{"compound": "tetragonal Cs2HfSBr4", "space_group": "P4/mmm", "system": "(100) facet, against: water", "method": "band alignment in G0W0 (on r2SCAN's bands)", "conduction-band margin for H₂ generation at pH 7 from one-shot GW [eV]": 2.46, "E(O2/H2O) − E_VBM (G0W0, pH 7) [eV]": 0.58, "lesser of the water reduction and oxidation margins at pH 7 from G_0W_0 band edges of the most stable face [eV]": 0.58}